Calculated properties

crystal & system & functional & remark & result \\
\hline
aqueous cleavage of the Si-C bond of Si(OH)2-CH2 in the ring Si(OH)2CH2(SiH2CH2)2 (a cluster model of SiC or SiCO) by HF2⁻ & 3 added explicit waters, c(etchant) = 1 mol/L, along the associative path & ωB97M-V/SMD//B3LYP-D4 & this method missed its lab check & Gibbs energy barrier at 25 °C (largest rise from the reactants or any minimum reached first) 153.0 kJ/mol; log10 of the Eyring rate per bond in s⁻¹ (25 °C, 1 mol/L of etchant) -14.0; log10 of the second-order Eyring rate constant per bond in L mol⁻¹ s⁻¹ (25 °C, dilute limit) -14.0 \\
NH$_3$-assisted H$_2$O$_2$ oxidation of the Si-Si bond of the Si model cluster SiF$_3$-SiH$_3$ in aqueous solution & 3 additional explicit solvent waters, etchant standard state 1 mol/L, etchant pieces together from the start, non-lowest alternative, multistep oxidation & DLPNO-CCSD(T)/CBS//B3LYP-D4 plus ωB97M-V/SMD solvation & this method missed its lab check & Gibbs energy barrier at 25 °C (largest rise from the reactants or any minimum reached first) 44.9 kJ/mol \\
aqueous Si–Si hydrolysis of the silicon model cluster SiH(SiH$_3$)$_2$–SiH$_3$ & no-adduct direct mechanism, +1 explicit H2O, neat water & r2SCAN-D4/SMD//B3LYP-D4 & this method missed its lab check; a structure keeps a stray imaginary mode & Gibbs energy barrier at 25 °C (largest rise from the reactants or any minimum reached first) 159.2 kJ/mol; log10 of the Eyring rate per bond in s⁻¹ (25 °C, in pure water) -15.1 \\
aqueous oxidation of the Si-P bond of SiH2(OH)-PH2 (a cluster model of phosphorus-doped silicon) by H2O2 with HCl & microsolvated by 3 additional waters, 1 M etchant with its components preassociated, oxidation via a stepwise route & PBE0-D3(BJ)/SMD//B3LYP-D4 & this method missed its lab check & Gibbs energy barrier at 25 °C (largest rise from the reactants or any minimum reached first) 82.2 kJ/mol; log10 of the Eyring rate per bond in s⁻¹ (25 °C, 1 mol/L of preassociated etchant) -1.6 \\